Calculated properties

reaction CH<sub>2</sub>CH(O)CCH* + O* → CHCCH(CH)O* + OH* on the Rh(100) surface
functional: RPBE//rev-vdW-DF2
remark: not checked against measurements
reaction energy for separately adsorbed reactants and products: -0.09 eV

non-crystalline InGaZnO<sub>4</sub>, Zn atom (neighbours O at 1.92, 2.00 and 2.01 Å; nearest metal Ga at 2.89 Å; 1.97 Å from the defect) at an O vacancy holding one H (charge 0; as H on metal; the missing O was bonded to 1 Ga and 2 Zn; nearest metals Zn at 1.8 Å, Ga at 1.9 Å, Zn at 2.0 Å, Zn at 2.7 Å and Zn at 3.3 Å)
functional: HSE06 on r2SCAN geometries
remark: not checked against measurements; a learned potential made the glass; it may ionize in a larger cell; the isotropic part lacks core polarization; this form is never the stable one in HSE06
⁶⁷Zn isotropic hf coupling: 72.3 MHz
principal value of A(⁶⁷Zn) with the smallest magnitude: 65.2 MHz
⁶⁷Zn hyperfine tensor eigenvalue of second-largest magnitude: 66.9 MHz
largest-magnitude principal value of the ⁶⁷Zn hyperfine tensor: 84.8 MHz

Cl⁻ coordination to the [SnCl(H<sub>2</sub>O)<sub>3</sub>]⁺ cation in water, giving neutral [SnCl<sub>2</sub>(H<sub>2</sub>O)] with loss of 2 H<sub>2</sub>O
functional: ωB97M-V/SMD//B3LYP-D4 with 12 explicit outer waters
remark: this method missed its lab check; the method's mean absolute error on like measurements is 2.5 log units
log₁₀ K<sub>bind</sub> (25 °C): 0.9
standard reaction Gibbs energy at 25 °C: -4.9 kJ mol⁻¹

an O vacancy near the interface of HfO2 on Ga-terminated GaAs(001), 3.5 Å into the amorphous HfO2 from interface 2, the lower cation-terminated (001) face of GaAs against HfO2, at a site bonded to 2 Hf
functional: HSE06
remark: one site in one model; this method missed its lab check
isotropic 177Hf hyperfine parameter at the most spin-polarized atom in charge state +1: 296.5 MHz

Si3H8 adsorbed on Si-terminated C54-TiSi2(111) precovered with 4.4 CH3CH(CH3)O per nm², 1.36 nm² cell
functional: optB88-vdW//rev-vdW-DF2
remark: the same calculation in rev-vdW-DF2 missed its lab check on clean surfaces; the surface itself rearranges; the layer rearranges into a lower form than its reference; an adsorbed state may be short-lived; it may split as it lands; the search may have missed a lower arrangement of the layer; it binds differently on the clean surface
adsorption energy penalty vs. the clean surface (positive = weaker binding): 0.21 eV

quartz (SiO<sub>2</sub>) [P3<sub>2</sub>21, #154], Si-site Al complexed with Si-site Zr, spin state with total moment 2 μB for defect charge +1 and 1 μB for defect charge 0, metastable form of the defect at charge +1
functional: DD-r2SCAN
remark: the same atoms are lower as another defect; a real capture probably passes through an excited state; such barriers missed their lab check, and real ones can be far lower
Marcus barrier for hole capture in charge state 0: 0.01 eV

CH<sub>3</sub>CCH<sub>3</sub>* → CH<sub>3</sub>CCH<sub>2</sub>* + H* step on a θ-CuAl<sub>2</sub>(101) slab with mixed Al/Cu termination
functional: RPBE//rev-vdW-DF2
barrier height from the adsorbed reactant to the transition state: 1.04 eV

gas-phase reaction NiCp(NO) → NiCp + NO
functional: a collision-limit estimate on CCSD(T)//PBE0-D3(BJ) with Lindemann falloff
remark: not checked against measurements; the program warned about an electronic state
log10 of the upper-bound rate coefficient in s⁻¹ (300 °C, 100 Pa N<sub>2</sub> buffer gas): -10.8

bulk GaN (P63mc) in which antimony occupies 2.78% of the nitrogen positions (impurity density 1.2×10²¹ cm⁻³), neutral dopants arranged periodically, fixed undoped r2SCAN cell, without spin-orbit interaction
functional: r2SCAN
remark: not checked against measurements
calculated band center of the lowest impurity band in the band gap, measured from the valence band maximum: 0.69 eV
calculated bottom of the lowest impurity band in the gap, above the valence band edge: 0.37 eV
calculated upper band edge of the lowest dopant band within the bandgap, referenced to the VBM: 1.29 eV
filling of the lowest impurity band in the gap: 100 %
Sb-projected weight of the lowest gap impurity band: 37 %
weight on atoms neighboring Sb of the lowest impurity band in the band gap: 18 %

elementary reaction Al(C<sub>2</sub>H<sub>5</sub>)<sub>3</sub>I(ads) + ZrI<sub>3</sub>(ads) → Al(C<sub>2</sub>H<sub>5</sub>)<sub>2</sub>I(ads) + Zr(C<sub>2</sub>H<sub>5</sub>)I<sub>3</sub>(ads) on the Al-terminated (110) surface of ZrAl<sub>3</sub> (D0_23)
functional: harmonic transition-state theory on rev-vdW-DF2
remark: this method missed its lab check on barriers; a reactant or product has no intact minimum
log10 k<sub>fwd</sub> (s⁻¹ per site, unit coverages) at 200 °C: 5.5
log10 k<sub>fwd</sub> (s⁻¹ per site, unit coverages) at 300 °C: 6.5
log10 k<sub>fwd</sub> (s⁻¹ per site, unit coverages) at 400 °C: 7.2

a-HfO<sub>2</sub>/a-Al<sub>2</sub>O<sub>3</sub> stack, Hf atom (bonded to 6 O at 2.00 to 2.23 Å; 2.7 Å from the defect's centre; 3.3 Å into the amorphous HfO2 from the interface) at an O vacancy (charge +2; 5.1 Å into the amorphous HfO2 from the interface) in a stack
functional: PBEsol ΔSCF on HSE06 geometries
remark: atoms' shifts narrowly missed their lab check; one small model of the interface; includes a wider rearrangement of the stack; the frozen core made Hf's shifts 21% too large in test molecules
Hf 4f core-level shift with respect to the mean binding energy in the interior of a-HfO<sub>2</sub> without the defect: 0.48 eV
Hf 4f core-level shift in the initial-state approximation, relative to the average for atoms inside the amorphous HfO<sub>2</sub> in the absence of the defect: 0.45 eV
final-state relaxation component of the hafnium 4f photoemission shift from the average line inside the amorphous HfO<sub>2</sub> before the defect is introduced: 0.03 eV

TaC [Fm-3m, #225], Ar in an interstitial position, a further low-energy defect structure, host C dislodged to an off-lattice position by Ar taking its site, 6 Ta and 6 C around the Ar atom, which lies 0.40 Å from the closest ideal C site
functional: r2SCAN
energy quantum of the softest of the three localised argon vibrations with the host held fixed: 36 meV
second-lowest of the three local vibrational mode energies of Ar (host atoms fixed): 38 meV
highest Ar vibrational frequency ħω in the rigid-lattice approximation: 44 meV

amorphous oxide with a metal composition of In:Ga:Zn = 1:1:4, O atom (bonded to 3 In; 3.98 Å from the defect) at interstitial H (charge -1; as H on metal; nearest metals Zn at 1.6 Å, Zn at 1.7 Å, In at 2.9 Å, In at 2.9 Å and Zn at 3.0 Å)
functional: r2SCAN
remark: such values missed their lab check; a learned potential made the glass; usually not the lowest form at this charge
¹⁷O quadrupole coupling constant (C_Q): 3.96 MHz
asymmetry η<sub>Q</sub> of the quadrupole coupling tensor: 0.45

amorphous Ga-Zn oxide (Ga:Zn = 2:1), O atom (bonded to 3 Ga at 1.87 to 2.01 Å), defect-free, quenched sample 6
functional: r2SCAN with semicore states
remark: such values missed their lab check; a learned potential made the glass
¹⁷O quadrupole coupling constant (C_Q): 5.18 MHz

amorphous In-Zn oxide (In:Zn = 2:1), nearest metal to an H on metal at an O vacancy holding two H (charge +2)
functional: LAK ΔSCF on r2SCAN geometries
remark: not checked against measurements; a learned potential made the glass; without the cell's charged background, about 0.2 eV higher per unit of positive charge; some sites include a lasting rearrangement of the glass
In 3d BE shift vs. the defect-free film's In mean (average of 6 In sites): -0.04 eV
lowest In 3d binding energy shift among 6 In sites with respect to the In average in the defect-free film: -0.36 eV
In 3d binding energy minus its mean over In atoms in the defect-free film, highest of 6 sites where the atom in question is In: 0.30 eV

W-site Al at the symmetric tilt grain boundary with (103) boundary plane and [010] tilt axis in C11b WSi<sub>2</sub>, 1 solute atom per 1.00 nm²
functional: r2SCAN
remark: not checked against measurements
E(solute at its most stable site on either fracture surface) − E(solute substituted in bulk WSi<sub>2</sub>): -3.48 eV

ZrB<sub>2</sub> [P6/mmm, #191], fluorine trapped by the zirconium vacancy
functional: PBEsol on rescaled r2SCAN geometries
remark: not checked against measurements
base-10 logarithm of the number of vacancies per host atom needed to bind half of the fluorine atoms at 100 °C: -46.3
base-10 logarithm of the number of vacancies per host atom needed to bind half of the fluorine atoms at 400 °C: -26.3
base-10 logarithm of the number of vacancies per host atom needed to bind half of the fluorine atoms at 800 °C: -17.1

interfacial Cu at coincident Rh(111)/Ti(0001), interfacial solute density of one atom per 1.00 nm², 16:13 surface cells in coincidence at 13.9°, titanium layer strained by 1.6% and 1.6%
functional: RPBE
remark: not checked against measurements; an idealized interface, with no sites tried inside the Ti; a lower structure may exist
minimum segregation energy over all sites, relative to a substitutional site in bulk Rh (negative if bound): -0.21 eV

baddeleyite-type HfO<sub>2</sub>, Hf-site Ba complexed with F in an interstitial position, charge -3, on the O site with 3 Hf at 2.04 to 2.14 Å, atom: F with 3 Hf at 2.19 to 2.59 Å, 7 O at 2.32 to 2.81 Å and 1 Ba at 2.54 Å, part of the defect
functional: HSE06 ΔSCF on r2SCAN geometries
remark: such values missed their lab check, which had only other elements
F 1s core-level shift with respect to F_O in the +1 charge state: -2.31 eV

initially bare Ag(111), after adsorbing 3.5 Br per nm², reaction 1/2 Br2(g) → Br(surface), 0.86 nm² cell
functional: r2SCAN+rVV10
remark: this method missed its lab check
coverage-averaged reaction energy, 0 → this coverage: -1.97 eV
average reaction energy from 1.2 per nm² to this coverage: -1.97 eV

indium zinc oxide (amorphous, 1 In per 2 Zn), In atom (bonded to 5 O; to 4 O without the defect; 3.92 Å from the defect) at interstitial H (charge -1; as H on metal; nearest metals Zn at 1.6 Å, In at 2.2 Å, Zn at 2.4 Å, In at 3.1 Å and Zn at 3.1 Å)
functional: r2SCAN
remark: such values missed their lab check, which had only other elements; a learned potential made the glass; usually not the lowest form at this charge
quadrupole coupling constant C_Q of ¹¹⁵In: 150 MHz
asymmetry η<sub>Q</sub> of the quadrupole coupling tensor: 0.74

IrO<sub>2</sub> [P4<sub>2</sub>/mnm, #136], He<sub>i</sub> migration, in the direction of most rapid transport, [001]
functional: r2SCAN+rVV10 + harmonic transition-state theory on rescaled r2SCAN geometries and vibrations
remark: not checked against measurements; rough, as the barrier is comparable to kT
log₁₀ D (D in m²/s) at 100 °C: -8.0
log₁₀ D (D in m²/s) at 400 °C: -7.5
log₁₀ D (D in m²/s) at 800 °C: -7.2
diffusion E<sub>a</sub> (local Arrhenius slope, 400 °C): 0.08 eV
base-10 logarithm of the Arrhenius prefactor for diffusion in m²/s at 400 °C: -6.9

Si<sub>2</sub>H<sub>6</sub>* → SiH<sub>3</sub>SiH<sub>2</sub>* + H* on Co/Si-terminated CoSi(100) with 1.9 EtCp/nm² preadsorbed, in-plane cell area 1.56 nm²
functional: optB88-vdW//rev-vdW-DF2
remark: the same calculation in rev-vdW-DF2 missed its lab check on clean surfaces' barriers; it may split as it lands
barrier height from the adsorbed reactant to the transition state: 0.33 eV

amorphous oxide with a metal composition of In:Ga:Zn = 1:2:1, O atom (bonded to 2 In and 2 Ga; 2.72 Å from the defect) at an O vacancy (charge 0; the missing O was bonded to 1 In and 2 Ga; nearest metals Ga at 1.6 Å, In at 1.9 Å, Ga at 2.4 Å, Zn at 2.8 Å and In at 3.6 Å)
functional: r2SCAN
remark: not checked against measurements; a learned potential made the glass; with the core hole its sign may differ
O 1s XPS binding energy shift (initial-state approximation) referenced to the mean of all O sites in the defect-free film: 0.18 eV
initial-state contribution to the O 1s binding energy shift, referenced to the same atom with no defect present: -0.11 eV

the reaction SiHI2* → SiHI* + I* on Ru/Si-terminated CsCl-type RuSi(110) precovered with 14.4 Si per nm², 0.97 nm² cell
functional: RPBE//rev-vdW-DF2
remark: the surface itself rearranges
activation energy of the reverse reaction from the separately adsorbed products: 0.58 eV

H-terminated Si<sub>0.5</sub>Ge<sub>0.5</sub>(100)-(2×1), one H per dimer atom, with Cl replacing H at 0.8 nm⁻², recoil ejection of Cl from the surface, outermost Cl atom with 1 Cl-Si bond to the surface, recoil along the outward surface normal, 1.22 nm² cell, 0 K
functional: PBEsol on r2SCAN geometries
remark: not checked against measurements
rigid dissociation energy for loss of neutral Cl (no atoms relaxed): 4.43 eV

BeO [P6<sub>3</sub>mc, #186], hexagonal wurtzite, tensile loading parallel to [0001], cell otherwise free to deform
functional: r2SCAN
volume change at 11.2% tensile strain: 9.2 %
volume change at 12.5% tensile strain: 10.6 %

W<sub>2</sub>C [P-31m, #162], vacancy-mediated migration of Hf, substituting for W, as a complex with a vacant W site
functional: r2SCAN
QTAIM (Bader) net atomic charge of Hf at the saddle point: 1.69 e
magnetic moment of Hf at the transition state: 0 μB
transition-state relaxation volume: 2.2 Å3
shortest Hf–C separation in the transition-state geometry: 2.16 Å

gaseous Te(NEt2)(OH), name: (diethylamido)(hydroxo)tellurium
functional: CCSD(T)//ωB97X-D3(BJ)
remark: not checked against measurements; the ion is at best metastable
IE_ad: 7.39 eV

Te-doped GaAlAs<sub>2</sub> (P-4m2, 1.56% of As sites substituted, 3.4×10²⁰ cm⁻³), non-SOC calculation, ordered alloy host at its undoped r2SCAN lattice constants, periodic neutral impurity array
functional: LAK on r2SCAN geometries
remark: not checked against measurements
Γ-valley offset from the conduction band edge in the undoped material: 0.144 eV
doping-induced shift of the Γ valley relative to the conduction band edge: -0.001 eV
E<sub>c</sub>(0.94 of Γ→M) − E<sub>CBM</sub> in the undoped host: 0.248 eV
doped-minus-undoped energy of the conduction valley at 0.94 of the way from Γ to M relative to the conduction band edge: -0.009 eV

Aurivillius-phase SrBi2Ta2O9 [Cmc21], Al on Sr's site, with the pure elements as reservoirs
functional: rev-vdW-DF2 with HSE06 band edges
remark: not checked against measurements
ΔH<sub>f</sub> (E<sub>F</sub> = E<sub>VBM</sub> + E<sub>g</sub>/2): 1.99 eV
equilibrium charge state for a mid-gap Fermi level: 1 e

Si(SiH<sub>3</sub>)<sub>3</sub>-SiH<sub>3</sub> + HF + H<sub>3</sub>O⁺ (aqueous Si–Si cleavage, Si cluster model), 3 additional explicit water molecules, 1 M preassociated etchant, direct pathway without adduct formation
functional: LC-ωPBE-D3(BJ)/SMD//B3LYP-D4
remark: this method missed its lab check
Gibbs energy of activation at 25 °C taken as the largest increase from the reactants or any preceding minimum: 186.5 kJ mol⁻¹
per-bond log10 TST rate (rate in s⁻¹) for 1 M preassociated etchant at T = 25 °C: -19.9